First-principles data

compound & symmetry & system & theory & remark & shortest distance from F to the nearest F [Å] & shortest distance from F to the nearest Cu [Å] & shortest distance from Cu to the nearest Cu [Å] \\
\hline
Cu & Fm$\bar{3}$m & random distribution of F on the Cu sublattice, 5.8 per 100 lattice sites & PBEsol & many defects may have changed form on relaxing & 2.47 & 2.04 & 2.36 \\